Relaxed structures from a DFT study of Zn on Si's site near the interface of amorphous SiO2 on amorphous InGaZnO4 (model 2)

They can include metastable forms and reference structures, such as a clean host or a free molecule. Learned potentials proposed many of the starting structures, and made any amorphous part.

A periodic cell (Ga20In20O150Si34Zn21, charge -1, net moment 1 μB), relaxed in r2SCAN:
245
Lattice="11 0 0 0 11 0 0 0 26.7144" pbc="T T T"
In 8.172 5.517 0
In 10.918 9.067 0.036
Zn 8.918 1.105 0.248
O 6.939 1.228 0.172
O 0.775 7.011 0.175
Zn 10.656 3.42 0.565
O 7.145 3.763 0.597
Zn 5.601 10.922 0.664
O 6.704 6.809 0.771
Zn 2.591 7.462 1.003
O 6.779 9.387 0.993
O 9.712 10.564 1.04
Ga 2.617 10.663 1.048
O 9.872 8.059 1.608
Zn 2.279 2.664 1.653
O 1.787 9.131 1.698
O 9.463 2.393 1.771
O 3.932 6.364 1.758
Zn 10.838 6.385 1.761
O 0.888 4.142 1.935
O 4.22 0.143 1.979
O 9.078 5.42 2.023
O 1.574 0.909 2.075
In 8.427 9.341 2.395
Zn 10.527 0.788 2.455
In 5.716 6.745 2.647
In 7.918 3.47 2.688
O 3.368 3.379 3.024
O 1.336 6.791 3.011
In 2.844 5.36 3.262
O 6.585 2.123 3.513
O 7.44 7.718 3.48
Ga 1.675 8.558 3.539
Ga 4.598 10.286 3.544
O 6.818 5.15 3.645
O 8.932 10.956 3.583
In 0.154 3.653 3.819
Ga 8.584 6.125 3.774
O 3.579 8.76 3.8
O 6.398 10.232 3.865
Zn 4.739 2.436 3.974
Zn 1.94 0.776 4.12
O 0.237 1.674 4.26
O 9.239 4.128 4.39
O 3.838 0.663 4.544
Ga 7.331 0.75 4.517
O 4.465 6.287 4.461
O 0.953 9.992 4.518
O 9.84 6.923 4.784
O 1.565 4.678 5.135
Zn 10.102 0.162 5.154
Zn 6.896 8.713 5.192
Ga 5.789 5.168 5.322
Ga 3.732 7.771 5.506
O 4.596 3.69 5.593
O 1.803 7.789 5.574
O 8.656 1.408 5.699
O 5.047 9.063 6.047
O 8.314 9.647 6.141
Ga 2.812 3.66 6.171
In 0.241 6.374 6.161
O 6.643 6.765 6.172
O 6.188 0.998 6.289
O 2.479 1.846 6.423
In 9.082 3.298 6.425
O 7.089 4.257 6.404
Ga 1.122 9.476 6.394
In 4.282 0.148 6.546
O 0.044 10.985 6.868
O 3.971 6.719 7.07
Zn 7.879 0.427 7.324
Zn 6.181 2.737 7.268
O 9.572 5.288 7.256
Ga 7.765 5.83 7.327
O 2.684 9.917 7.273
Ga 0.938 1.482 7.418
O 10.926 3.012 7.443
Zn 5.574 7.764 7.535
O 10.897 8.368 7.477
Ga 9.081 8.867 7.574
O 2.825 4.154 7.937
O 8.061 2.312 8.155
O 1.07 6.124 8.218
Ga 2.969 5.985 8.386
O 8.228 7.441 8.373
O 4.433 0.629 8.625
Zn 0.014 4.514 8.681
O 8.397 10.148 8.811
Zn 3.336 2.5 8.85
O 5.415 3.088 9.006
O 1.666 1.408 9.12
O 7.187 5.288 9.076
O 5.411 8.728 9.115
Ga 0.663 7.844 9.235
In 3.542 9.73 9.174
O 2.575 7.777 9.578
Ga 8.606 2.73 9.83
O 4.167 5.776 9.833
Ga 8.727 6.193 9.816
Ga 5.655 4.672 9.916
Zn 9.849 10.595 10.04
O 0.5 9.588 10.07
O 9.949 1.527 10.219
O 9.485 4.405 10.194
O 10.343 7.081 10.264
In 7.073 8.975 10.282
In 5.291 1.365 10.43
Ga 0.691 2.003 10.524
O 3.689 2.646 10.842
O 1.042 3.821 10.842
O 7.355 2.175 11.114
Ga 3.703 7.11 11.135
O 3.502 10.6 11.074
O 7.892 7.142 11.188
O 6.114 10.639 11.316
O 8.749 9.752 11.543
Ga 2.75 3.932 11.642
O 5.9 4.757 11.758
In 1.583 10.126 11.756
Zn 10.58 4.697 11.914
O 5.303 7.867 11.897
O 0.911 1.107 12.106
O 2.971 5.706 12.229
In 9.673 7.957 12.254
O 2.714 8.282 12.305
In 7.663 0.42 12.427
Zn 6.912 3.404 12.673
In 4.421 9.656 12.747
In 6.698 6.431 12.769
O 10.779 6.306 12.883
Zn 1.466 7.06 13.172
O 0.31 9.073 13.322
O 2.617 3.432 13.419
O 6.207 1.832 13.484
O 10.327 3.462 13.599
O 8.065 4.739 13.557
O 8.179 7.581 13.848
O 2.446 10.512 13.816
O 8.986 0.695 13.881
In 0.957 2.123 13.87
In 3.489 5.108 14.23
O 5.608 10.467 14.203
O 5.3 6.237 14.42
Si 1.149 9.866 14.501
Si 9.168 4.086 14.578
Si 5.617 0.988 14.744
O 0.179 0.075 15.033
O 2.187 6.51 15.08
O 4.153 1.545 15.179
Si 9.54 10.963 15.172
O 8.304 3.009 15.436
Si 8.184 8.092 15.379
O 9.018 9.462 15.383
O 4.042 8.245 15.636
O 1.639 2.525 15.707
Si 5.316 7.249 15.719
O 9.856 4.988 15.76
O 6.616 8.164 15.818
O 1.454 8.922 15.773
O 6.579 1.151 16.054
Si 3.177 2.447 16.072
O 3.93 3.997 16.102
Si 2.535 7.767 16.059
O 9.174 0.763 16.519
Si 7.976 1.841 16.496
O 8.843 7.189 16.531
O 5.115 6.228 16.965
Si 9.413 5.799 17.094
Si 4.664 4.742 17.404
O 3.176 1.986 17.603
O 2.561 7.491 17.636
O 5.931 3.905 17.872
O 7.959 2.394 18.009
O 8.284 5.026 17.965
O 10.609 6.142 18.13
O 0.74 0.763 18.299
Si 7.406 3.802 18.546
O 3.591 4.796 18.585
Si 2 1.765 18.683
O 1.348 3.147 19.206
Si 2.62 7.856 19.211
O 9.909 9.723 19.163
Si 10.863 0.025 19.464
O 3.037 9.39 19.478
Si 10.885 6.482 19.699
O 2.897 1.059 19.825
O 1.19 7.424 19.809
O 3.712 6.965 19.992
Si 3.757 5.361 20.105
O 7.36 3.777 20.154
O 9.924 1.086 20.271
O 9.729 7.383 20.392
Si 2.569 10.613 20.444
O 0.061 5.065 20.483
Si 9.338 8.946 20.517
O 0.974 10.489 20.524
Si 1.206 3.918 20.625
O 5.173 5 20.696
O 7.744 8.988 20.824
O 2.582 4.703 20.977
Si 6.437 4.306 21.386
Si 9.406 0.537 21.722
O 0.979 2.785 21.75
O 7.791 0.461 21.82
O 9.847 9.928 21.759
O 3.188 10.662 21.897
O 5.647 9.873 21.957
Si 7.24 9.931 22.074
O 7.187 5.449 22.211
O 5.894 3.084 22.296
Si 4.458 10.493 22.845
O 10.007 1.482 22.872
Si 0.422 2.229 23.163
O 9.362 4.762 23.415
O 8.775 7.268 23.394
O 5.018 0.868 23.49
Si 8.102 5.787 23.501
O 7.719 9.559 23.587
Si 5.348 2.442 23.668
O 3.946 9.431 23.913
O 1.302 1.155 24.014
O 3.955 3.106 24.204
O 0.413 3.474 24.172
O 0.542 6.097 24.225
Si 8.794 8.581 24.353
Si 10.595 4.837 24.455
O 6.483 2.702 24.808
O 10.177 9.225 24.8
O 7.303 5.597 24.865
Zn 1.946 6.242 25.412
Si 4.085 8.936 25.425
Si 1.095 1.151 25.638
O 5.588 8.346 25.564
Si 3.451 3.294 25.743
O 3.017 7.814 25.787
O 8.162 8.1 25.811
O 10.023 4.747 26.008
O 10.68 1.761 26.145
O 2.847 4.702 26.066
O 2.318 2.148 26.254
O 1.365 10.687 26.264
Si 6.325 2.674 26.431
O 4 10.211 26.423
Si 6.768 8.179 26.618
O 4.719 2.821 26.706

A periodic cell (Ga20In20O150Si34Zn21), relaxed in r2SCAN:
245
Lattice="11 0 0 0 11 0 0 0 26.7144" pbc="T T T"
O 4.957 2.45 0.006
O 7.249 1.15 0.088
O 1.076 7.091 0.078
In 10.972 9.004 0.096
Zn 9.196 1.065 0.186
O 3.571 9.04 0.196
Zn 10.844 3.406 0.499
O 7.24 3.715 0.512
O 6.68 6.822 0.714
Zn 5.987 0.03 0.962
O 6.988 9.388 1.027
Ga 2.589 10.593 1.034
O 9.865 10.537 1.137
Zn 2.626 7.583 1.195
O 9.879 7.857 1.512
Zn 2.376 2.897 1.577
O 9.612 2.393 1.705
O 3.966 6.329 1.748
Zn 10.972 6.263 1.663
O 4.313 -0.001 1.77
O 1.528 9.297 1.871
O 1.764 1.072 1.985
O 0.821 4.368 1.986
O 9.033 5.35 1.982
Zn 10.757 0.838 2.357
In 8.633 9.245 2.425
In 7.999 3.438 2.591
In 5.77 6.721 2.607
O 1.461 6.894 2.91
O 3.253 3.364 3.228
In 2.877 5.398 3.297
O 6.627 2.088 3.406
O 7.503 7.694 3.477
Ga 4.583 10.278 3.457
O 6.818 5.127 3.624
Ga 1.593 8.639 3.629
O 8.927 10.92 3.612
Ga 8.624 6.078 3.721
In 0.164 3.726 3.835
O 3.521 8.814 3.787
O 6.378 10.225 3.805
Zn 4.815 2.496 3.964
Zn 2.028 0.985 4.147
O 0.246 1.713 4.146
O 9.22 4.107 4.372
O 3.917 0.688 4.461
Ga 7.333 0.724 4.481
O 4.494 6.339 4.455
O 9.984 6.865 4.621
O 0.886 10.104 4.601
Zn 10.165 0.209 5.089
O 1.565 4.761 5.143
Zn 6.899 8.712 5.152
Ga 5.821 5.2 5.3
Ga 3.717 7.812 5.481
O 1.772 7.86 5.54
O 4.644 3.71 5.606
O 8.706 1.387 5.669
O 5.055 9.084 6.011
Ga 2.829 3.692 6.112
O 8.293 9.634 6.144
O 6.234 1.022 6.222
In 0.237 6.408 6.172
O 6.645 6.784 6.17
O 2.408 1.876 6.25
In 9.074 3.327 6.41
O 7.108 4.276 6.394
Ga 1.091 9.544 6.444
In 4.33 0.135 6.491
O 10.997 0.064 6.883
O 3.934 6.777 7.05
Zn 6.167 2.762 7.236
O 9.566 5.338 7.217
O 2.689 9.967 7.245
Zn 7.916 0.431 7.309
Ga 7.757 5.852 7.337
Ga 0.941 1.552 7.383
O 10.925 3.075 7.399
Zn 5.563 7.782 7.517
O 10.884 8.402 7.475
Ga 9.056 8.882 7.598
O 2.842 4.168 7.882
O 8.047 2.317 8.121
O 1.067 6.144 8.209
Ga 2.964 6.002 8.368
O 8.21 7.454 8.388
O 4.449 0.657 8.567
Zn 0.001 4.544 8.688
Zn 3.368 2.556 8.845
O 8.383 10.172 8.811
O 5.417 3.104 8.979
O 1.7 1.479 9.061
O 7.185 5.287 9.071
O 5.411 8.764 9.083
Ga 0.66 7.864 9.246
In 3.541 9.755 9.154
O 2.572 7.801 9.565
Ga 8.601 2.726 9.814
O 4.156 5.787 9.814
Ga 8.719 6.198 9.829
Ga 5.648 4.685 9.913
O 0.498 9.62 10.043
O 9.974 1.543 10.139
Zn 9.827 10.608 10.063
O 9.484 4.407 10.169
O 10.332 7.1 10.254
In 7.047 8.964 10.299
In 5.288 1.362 10.414
Ga 0.707 2.019 10.489
O 3.71 2.681 10.822
O 1.048 3.841 10.809
O 3.492 10.626 11.048
O 7.35 2.163 11.093
Ga 3.694 7.114 11.134
O 7.879 7.138 11.194
O 6.092 10.64 11.308
O 8.726 9.755 11.544
Ga 2.744 3.947 11.641
O 5.893 4.757 11.744
In 1.574 10.133 11.744
Zn 10.583 4.692 11.912
O 5.302 7.879 11.875
O 0.911 1.123 12.069
O 2.979 5.71 12.239
In 9.655 7.957 12.267
O 2.711 8.294 12.291
In 7.615 0.406 12.46
Zn 6.908 3.401 12.66
In 4.406 9.668 12.739
In 6.676 6.426 12.778
O 10.782 6.311 12.862
Zn 1.468 7.063 13.178
O 0.303 9.072 13.302
O 2.594 3.42 13.404
O 6.164 1.85 13.479
O 8.07 4.748 13.508
O 10.332 3.477 13.588
O 9 0.747 13.84
O 8.153 7.587 13.842
O 2.43 10.52 13.796
In 0.942 2.11 13.862
O 5.621 10.481 14.181
In 3.453 5.074 14.267
O 5.269 6.213 14.421
Si 1.136 9.866 14.487
Si 9.161 4.105 14.553
Si 5.602 0.998 14.752
O 0.16 0.071 15.007
Si 9.519 0 15.144
O 2.166 6.506 15.085
O 4.136 1.514 15.223
O 8.928 9.524 15.33
O 8.279 3.033 15.396
Si 8.16 8.117 15.37
O 4.024 8.23 15.649
O 1.616 2.473 15.709
O 9.826 5.02 15.735
Si 5.287 7.217 15.729
O 6.599 8.116 15.834
O 1.442 8.923 15.755
O 6.586 1.165 16.043
Si 3.135 2.384 16.13
O 3.857 3.952 16.147
Si 2.512 7.764 16.069
O 9.18 0.81 16.491
Si 7.975 1.879 16.479
O 8.906 7.266 16.504
O 5.056 6.193 16.966
Si 9.367 5.832 17.064
Si 4.6 4.717 17.432
O 2.507 7.5 17.648
O 3.116 1.883 17.653
O 8.15 5.102 17.847
O 5.86 3.865 17.889
O 7.966 2.457 17.982
O 10.522 6.093 18.162
O 0.706 0.682 18.41
Si 7.363 3.853 18.502
O 3.537 4.792 18.617
Si 1.97 1.687 18.775
O 1.331 3.099 19.233
Si 2.518 7.859 19.228
O 9.848 9.661 19.256
O 2.931 9.389 19.518
Si 10.804 10.964 19.57
Si 10.804 6.46 19.724
O 1.071 7.452 19.796
O 2.852 1.016 19.961
O 3.578 6.961 20.036
O 7.368 3.886 20.11
Si 3.706 5.363 20.136
O 9.815 1.029 20.314
O 9.628 7.324 20.441
O 0.055 5.052 20.502
Si 1.179 3.885 20.644
Si 9.235 8.889 20.597
Si 2.509 10.56 20.569
O 5.172 5.113 20.671
O 0.908 10.481 20.671
O 2.577 4.63 21.017
O 7.639 8.921 20.956
Si 6.465 4.453 21.338
O 0.882 2.746 21.748
Si 9.276 0.498 21.761
O 9.749 9.896 21.82
O 7.663 0.397 21.89
O 3.162 10.456 22.015
O 7.256 5.586 22.142
Si 7.181 9.859 22.233
O 5.946 3.276 22.304
O 5.59 9.752 22.357
O 9.86 1.477 22.893
Si 4.394 10.596 23.034
Si 0.325 2.136 23.133
O 4.908 1.102 23.279
O 9.344 4.68 23.415
O 8.9 7.235 23.415
Si 8.149 5.79 23.471
Si 5.413 2.587 23.642
O 7.813 9.532 23.698
O 1.181 0.962 23.86
O 0.553 5.956 24.089
O 0.379 3.34 24.195
O 4.144 3.324 24.38
Si 10.6 4.729 24.427
Si 8.899 8.533 24.388
O 3.916 9.992 24.445
O 6.637 2.617 24.727
O 7.326 5.595 24.824
O 10.288 9.153 24.843
O 3.478 7.366 24.877
Zn 1.841 6.666 25.094
Si 4.125 8.718 25.422
Si 1.263 0.916 25.488
O 5.737 8.574 25.549
O 2.741 1.522 25.847
O 8.262 8.014 25.836
Si 3.61 2.904 25.864
O 10.094 4.747 26.005
O 10.993 1.678 26.195
O 1.432 10.469 26.193
Si 6.537 2.554 26.343
Si 6.862 8.218 26.617
O 2.726 3.932 26.695
In 8.201 5.534 26.676

A periodic cell (Ga20In20O150Si34Zn21), relaxed in r2SCAN:
245
Lattice="11 0 0 0 11 0 0 0 26.7144" pbc="T T T"
O 4.736 2.844 0.008
In 10.955 9.084 0.028
O 6.962 1.246 0.199
O 0.783 7.038 0.186
Zn 8.941 1.109 0.263
Zn 10.671 3.44 0.566
O 7.165 3.78 0.603
Zn 5.61 10.944 0.67
O 6.701 6.822 0.777
Zn 2.591 7.487 1.018
O 6.798 9.411 0.989
O 9.761 10.587 1.111
Ga 2.63 10.68 1.085
O 9.828 8.109 1.572
Zn 2.296 2.655 1.661
Zn 10.816 6.445 1.748
O 1.786 9.152 1.722
O 9.482 2.405 1.784
O 3.915 6.357 1.753
O 0.916 4.136 1.941
O 4.24 0.173 2.006
O 9.103 5.46 2.019
O 1.599 0.916 2.138
In 8.386 9.341 2.435
Zn 10.558 0.796 2.487
In 5.705 6.718 2.64
In 7.905 3.459 2.679
O 3.371 3.369 3.043
O 1.319 6.815 3.003
In 2.809 5.353 3.238
O 6.593 2.111 3.533
O 7.428 7.696 3.487
Ga 4.617 10.275 3.549
O 6.813 5.131 3.63
Ga 1.678 8.575 3.559
O 8.953 10.967 3.593
In 0.133 3.654 3.804
Ga 8.58 6.109 3.782
O 3.59 8.754 3.802
O 6.429 10.215 3.865
Zn 4.74 2.411 3.977
O 0.176 1.659 4.223
Zn 1.95 0.845 4.286
O 9.219 4.125 4.38
O 4.455 6.255 4.448
Ga 7.325 0.747 4.55
O 3.888 0.634 4.591
O 0.947 10.009 4.551
O 9.846 6.922 4.768
O 1.544 4.69 5.106
Zn 10.084 0.076 5.181
Zn 6.923 8.673 5.208
Ga 5.778 5.142 5.313
Ga 3.738 7.739 5.495
O 4.593 3.657 5.601
O 1.81 7.786 5.563
O 8.687 1.377 5.721
O 5.075 9.02 6.037
Ga 2.788 3.651 6.125
O 8.374 9.623 6.102
O 2.322 1.854 6.234
In 0.235 6.371 6.161
O 6.636 6.742 6.158
O 6.238 0.971 6.298
In 9.076 3.302 6.422
O 7.085 4.238 6.391
Ga 1.135 9.464 6.414
In 4.372 0.048 6.561
O 0.035 10.973 6.881
O 3.971 6.69 7.058
O 9.566 5.291 7.239
Zn 6.17 2.731 7.268
Ga 7.761 5.821 7.318
O 2.704 9.908 7.266
Zn 7.916 0.433 7.365
Ga 0.906 1.499 7.402
O 10.893 3.019 7.46
O 10.91 8.354 7.474
Zn 5.569 7.72 7.551
Ga 9.091 8.853 7.576
O 2.82 4.115 7.896
O 8.041 2.32 8.153
O 1.075 6.104 8.209
Ga 2.965 5.95 8.371
O 8.214 7.436 8.356
O 4.428 0.637 8.604
Zn 0.008 4.513 8.709
O 8.403 10.137 8.796
Zn 3.356 2.506 8.854
O 5.412 3.08 9.005
O 1.686 1.423 9.074
O 7.176 5.286 9.061
O 5.412 8.759 9.08
Ga 0.67 7.835 9.24
In 3.525 9.731 9.188
O 2.579 7.77 9.567
Ga 8.607 2.718 9.836
O 4.156 5.756 9.818
Ga 8.718 6.188 9.81
Ga 5.656 4.667 9.917
O 0.511 9.59 10.055
Zn 9.844 10.581 10.054
O 9.967 1.518 10.161
O 9.472 4.4 10.191
O 10.331 7.082 10.242
In 7.05 8.956 10.295
In 5.282 1.352 10.444
Ga 0.704 1.997 10.495
O 3.685 2.649 10.831
O 1.039 3.824 10.803
O 7.357 2.155 11.109
Ga 3.697 7.1 11.127
O 3.499 10.615 11.073
O 7.885 7.131 11.18
O 6.104 10.627 11.308
O 8.736 9.742 11.535
Ga 2.737 3.937 11.632
O 5.904 4.747 11.749
In 1.576 10.125 11.758
Zn 10.575 4.681 11.916
O 5.305 7.866 11.866
O 0.912 1.112 12.081
O 2.971 5.704 12.221
In 9.665 7.948 12.254
O 2.716 8.282 12.292
In 7.633 0.396 12.45
Zn 6.923 3.396 12.669
In 6.693 6.421 12.77
In 4.408 9.644 12.754
O 10.786 6.304 12.858
Zn 1.466 7.063 13.178
O 0.309 9.067 13.313
O 2.6 3.429 13.399
O 6.186 1.835 13.471
O 8.069 4.738 13.54
O 10.326 3.461 13.588
O 8.174 7.576 13.837
O 2.44 10.508 13.806
O 8.993 0.701 13.86
In 0.948 2.113 13.861
In 3.475 5.095 14.234
O 5.621 10.472 14.181
O 5.286 6.234 14.403
Si 1.143 9.863 14.498
Si 9.168 4.088 14.572
Si 5.608 0.991 14.739
O 0.174 0.075 15.017
O 2.18 6.511 15.071
O 4.14 1.533 15.176
Si 9.534 10.967 15.159
O 8.299 3.008 15.42
Si 8.18 8.091 15.37
O 9.004 9.467 15.356
O 4.036 8.244 15.617
O 1.633 2.523 15.693
Si 5.309 7.243 15.707
O 9.852 4.992 15.751
O 6.611 8.155 15.802
O 1.449 8.92 15.767
O 6.576 1.156 16.042
Si 3.166 2.438 16.073
O 3.92 3.988 16.098
Si 2.532 7.766 16.055
O 9.168 0.766 16.504
Si 7.972 1.846 16.488
O 8.852 7.198 16.518
O 5.102 6.221 16.949
Si 9.409 5.803 17.087
Si 4.657 4.737 17.401
O 3.16 1.981 17.603
O 2.563 7.492 17.63
O 5.925 3.9 17.864
O 8.269 5.034 17.945
O 7.961 2.401 17.999
O 10.6 6.139 18.13
O 0.729 0.765 18.307
Si 7.401 3.807 18.535
O 3.59 4.795 18.586
Si 1.99 1.765 18.69
O 1.342 3.148 19.213
Si 2.616 7.859 19.206
O 9.898 9.728 19.174
Si 10.856 0.026 19.474
O 3.032 9.394 19.472
Si 10.88 6.485 19.698
O 2.889 1.062 19.831
O 1.184 7.429 19.799
O 3.707 6.969 19.987
O 7.36 3.788 20.145
Si 3.757 5.365 20.105
O 9.923 1.087 20.289
O 9.724 7.383 20.397
Si 2.565 10.612 20.443
O 0.062 5.072 20.489
Si 9.333 8.946 20.527
O 0.97 10.486 20.53
Si 1.207 3.925 20.629
O 5.175 5.013 20.699
O 7.74 8.988 20.842
O 2.584 4.705 20.979
Si 6.446 4.325 21.378
Si 9.409 0.533 21.738
O 7.793 0.463 21.845
O 0.98 2.798 21.764
O 9.845 9.923 21.774
O 3.185 10.658 21.897
O 5.644 9.872 21.981
Si 7.237 9.933 22.087
O 7.208 5.471 22.194
O 5.914 3.112 22.308
Si 4.453 10.51 22.849
O 10.02 1.471 22.892
Si 0.429 2.23 23.17
O 9.371 4.767 23.419
O 8.804 7.275 23.406
O 5.013 0.892 23.482
Si 8.114 5.8 23.489
O 7.713 9.557 23.604
Si 5.36 2.46 23.668
O 3.933 9.476 23.943
O 1.319 1.166 24.032
O 3.971 3.127 24.22
O 0.411 3.467 24.195
O 0.551 6.096 24.235
Si 8.796 8.589 24.36
Si 10.6 4.835 24.459
O 6.495 2.7 24.817
O 10.164 9.261 24.827
O 7.306 5.6 24.851
Zn 1.939 6.265 25.437
Si 4.085 8.96 25.442
O 5.589 8.368 25.575
Si 1.114 1.168 25.651
Si 3.468 3.315 25.754
O 3.016 7.839 25.806
O 8.165 8.087 25.815
O 10.03 4.763 26.017
O 2.852 4.721 26.072
O 10.695 1.765 26.172
O 2.334 2.167 26.277
O 1.383 10.71 26.294
Si 6.34 2.688 26.436
O 4.008 10.22 26.464
Si 6.773 8.193 26.621
In 8.173 5.542 26.698

A periodic cell (Ga20In20O150Si34Zn21), relaxed in r2SCAN:
245
Lattice="11 0 0 0 11 0 0 0 26.7144" pbc="T T T"
O 1.092 7.099 0.073
In 0.018 9.05 0.067
Zn 9.02 1.063 0.245
O 7.053 1.284 0.154
O 3.562 9.069 0.194
Zn 10.659 3.404 0.543
O 7.208 3.817 0.538
O 6.682 6.891 0.722
Zn 5.939 0.053 1.044
O 6.987 9.455 1.005
Ga 2.572 10.531 1.128
O 9.826 10.546 1.098
Zn 2.653 7.56 1.159
O 9.862 7.872 1.429
Zn 2.312 2.659 1.595
Zn 10.977 6.285 1.596
O 3.974 6.337 1.741
O 4.262 0.028 1.834
O 9.507 2.367 1.778
O 0.901 4.166 1.898
O 1.499 9.19 1.855
O 9.101 5.364 1.996
O 1.661 0.915 2.13
In 8.626 9.222 2.393
Zn 10.623 0.788 2.451
In 7.932 3.466 2.621
In 5.769 6.721 2.611
O 1.399 6.775 2.934
O 3.393 3.354 2.982
In 2.884 5.33 3.243
O 6.601 2.058 3.402
O 7.506 7.686 3.464
Ga 4.553 10.245 3.508
O 6.827 5.125 3.614
Ga 1.554 8.533 3.63
O 8.928 10.884 3.597
Ga 8.652 6.081 3.734
In 0.145 3.671 3.773
O 3.489 8.768 3.768
O 6.359 10.213 3.796
Zn 4.775 2.435 3.942
Zn 1.94 0.846 4.229
O 0.189 1.682 4.221
O 9.233 4.129 4.374
O 4.484 6.301 4.431
O 3.869 0.654 4.492
Ga 7.319 0.708 4.477
O 0.865 10.024 4.6
O 9.947 6.919 4.676
Zn 10.106 0.13 5.143
O 1.572 4.676 5.084
Zn 6.906 8.694 5.144
Ga 5.798 5.162 5.289
O 4.593 3.683 5.537
O 1.771 7.794 5.54
Ga 3.712 7.763 5.468
O 8.667 1.374 5.662
O 5.044 9.052 5.981
Ga 2.805 3.645 6.117
O 6.639 6.753 6.149
O 8.308 9.621 6.129
O 6.21 0.99 6.235
In 0.229 6.357 6.166
O 2.393 1.829 6.276
In 9.078 3.295 6.399
O 7.081 4.237 6.379
Ga 1.086 9.489 6.447
In 4.312 0.109 6.511
O 10.995 0.011 6.901
O 3.943 6.734 7.04
O 9.554 5.296 7.211
O 2.686 9.913 7.246
Zn 7.895 0.409 7.313
Zn 6.184 2.721 7.258
Ga 7.745 5.817 7.319
Ga 0.92 1.51 7.401
O 10.919 3.042 7.411
Zn 5.563 7.759 7.5
O 10.881 8.36 7.477
Ga 9.056 8.851 7.587
O 2.846 4.136 7.878
O 8.056 2.294 8.123
O 1.066 6.103 8.198
Ga 2.965 5.972 8.362
O 8.204 7.421 8.365
O 4.431 0.628 8.579
Zn 10.995 4.511 8.697
Zn 3.354 2.522 8.85
O 8.377 10.138 8.803
O 5.412 3.072 8.985
O 1.686 1.443 9.076
O 7.178 5.26 9.057
O 5.411 8.744 9.065
Ga 0.656 7.832 9.241
In 3.534 9.723 9.16
O 2.567 7.765 9.557
Ga 8.597 2.701 9.818
O 4.156 5.762 9.81
Ga 8.709 6.174 9.813
Ga 5.647 4.657 9.91
O 0.491 9.585 10.049
Zn 9.823 10.581 10.054
O 9.967 1.515 10.152
O 9.476 4.384 10.171
O 10.326 7.066 10.242
In 7.037 8.946 10.298
In 5.277 1.341 10.423
Ga 0.699 1.996 10.503
O 3.698 2.656 10.826
O 1.042 3.819 10.812
O 7.346 2.142 11.097
Ga 3.695 7.088 11.132
O 3.492 10.6 11.051
O 7.877 7.12 11.18
O 6.089 10.62 11.31
O 8.721 9.736 11.54
Ga 2.739 3.923 11.646
O 5.902 4.738 11.74
In 1.571 10.116 11.742
Zn 10.575 4.674 11.912
O 5.302 7.862 11.868
O 0.913 1.105 12.083
O 2.982 5.687 12.238
In 9.658 7.94 12.252
O 2.71 8.271 12.285
In 7.614 0.387 12.461
Zn 6.918 3.386 12.662
In 4.403 9.647 12.748
In 6.684 6.409 12.77
O 10.783 6.297 12.855
Zn 1.469 7.043 13.175
O 0.304 9.058 13.299
O 2.599 3.404 13.412
O 6.165 1.84 13.483
O 8.083 4.735 13.507
O 10.343 3.464 13.596
O 9.001 0.741 13.837
O 8.162 7.575 13.832
O 2.438 10.498 13.795
In 0.951 2.096 13.876
O 5.625 10.471 14.181
In 3.464 5.059 14.264
O 5.282 6.197 14.413
Si 1.139 9.851 14.482
Si 9.172 4.098 14.558
Si 5.609 0.987 14.757
O 0.167 0.06 15.001
O 2.174 6.492 15.078
Si 9.524 10.994 15.139
O 4.146 1.503 15.24
O 8.933 9.517 15.321
O 8.287 3.03 15.403
Si 8.172 8.107 15.359
O 4.035 8.219 15.623
O 1.629 2.458 15.723
O 9.844 5.013 15.736
Si 5.3 7.208 15.717
O 1.447 8.908 15.75
O 6.611 8.106 15.823
O 6.599 1.154 16.045
Si 3.15 2.382 16.142
Si 2.526 7.755 16.055
O 3.87 3.951 16.151
O 9.192 0.804 16.488
Si 7.985 1.871 16.482
O 8.923 7.261 16.495
O 5.072 6.19 16.958
Si 9.385 5.832 17.064
Si 4.618 4.717 17.433
O 2.537 7.498 17.634
O 3.141 1.91 17.675
O 8.166 5.098 17.839
O 5.878 3.864 17.891
O 7.979 2.45 17.986
O 10.532 6.098 18.171
O 0.736 0.719 18.432
Si 7.382 3.851 18.501
O 3.566 4.806 18.628
Si 2.005 1.714 18.804
Si 2.55 7.877 19.208
O 1.371 3.121 19.281
O 9.87 9.707 19.277
O 2.962 9.411 19.483
Si 10.843 10.994 19.593
Si 10.833 6.484 19.725
O 1.101 7.477 19.774
O 2.889 1.029 19.981
O 3.615 6.993 20.021
O 7.399 3.901 20.109
Si 3.751 5.399 20.137
O 9.889 1.065 20.371
O 9.665 7.356 20.446
O 0.1 5.088 20.52
Si 9.278 8.921 20.619
Si 2.549 10.56 20.561
Si 1.23 3.929 20.678
O 5.222 5.158 20.664
O 0.951 10.478 20.672
O 2.628 4.679 21.036
O 7.686 8.97 20.977
Si 6.506 4.484 21.336
Si 9.363 0.516 21.817
O 0.95 2.815 21.813
O 7.743 0.444 21.928
O 9.808 9.907 21.852
O 3.197 10.428 22.006
O 7.308 5.613 22.136
Si 7.223 9.911 22.249
O 5.978 3.312 22.3
O 5.634 9.756 22.357
O 9.998 1.453 22.961
Si 4.428 10.599 23.019
O 4.978 1.098 23.198
Si 0.413 2.214 23.207
O 9.412 4.787 23.427
O 8.912 7.314 23.415
Si 8.181 5.858 23.472
Si 5.387 2.594 23.599
O 7.835 9.606 23.726
O 1.349 1.152 24.021
O 4.02 3.246 24.216
O 0.393 3.43 24.256
O 0.597 6.06 24.252
Si 8.917 8.6 24.402
Si 10.625 4.824 24.489
O 3.944 10.075 24.461
O 6.53 2.696 24.763
O 7.356 5.641 24.821
O 3.443 7.45 24.824
O 10.296 9.244 24.858
Zn 2.095 6.286 25.297
Si 4.106 8.765 25.408
O 5.722 8.611 25.541
Si 1.202 1.147 25.646
Si 3.518 3.342 25.757
O 8.258 8.065 25.832
O 10.068 4.806 26.05
O 2.839 4.705 26.132
O 10.781 1.718 26.197
O 2.415 2.153 26.247
O 1.508 10.693 26.277
Si 6.397 2.715 26.379
Si 6.851 8.279 26.602
O 4.799 2.85 26.696
In 8.202 5.622 26.695
